Computed values

At the r2SCAN level, oxygen replacing carbon at the silicon-core 30° Shockley partial basal dislocation in CSi (P63mc, hexagonal) (4H polytype, Burgers vector 1/3⟨1-100⟩, line along ⟨11-20⟩, glide plane (0001), core structure: glide set, with its core atoms paired along the line, one defect per 12.3 Å of line) (remark: not checked against measurements) shows a transition level above the bulk valence band (+2/+1, at the core) of 1.16 eV, a transition level above the bulk valence band (+1/0, at the core) of 1.29 eV, a transition level above the bulk valence band (+2/+1, in the bulk) of 1.70 eV and a transition level above the bulk valence band (+1/0, in the bulk) of 1.97 eV.

According to r2SCAN, Ti_i at the interstitial-type Frank partial in Si (Fd-3m, cubic) (Burgers vector 1/3⟨111⟩, line along ⟨110⟩, fault plane (111), core structure: 5/7 ring, with every atom fourfold, one defect per 15.4 Å of line) (remark: not checked against measurements) has a transition level above the bulk valence band (+1/0, at the core) of 0.33 eV and a transition level above the bulk valence band (+1/0, in the bulk) of 0.69 eV.

At the r2SCAN level, nickel interstitial at the As-core 30-degree Shockley partial in AsGa (F-43m, cubic) (Burgers vector 1/6⟨112⟩, line along ⟨110⟩, glide plane (111), core structure: glide set, with its core atoms paired along the line, one defect per 16.0 Å of line) (remark: not checked against measurements) shows a transition level above the bulk valence band (+1/0, in the bulk) of 0.17 eV.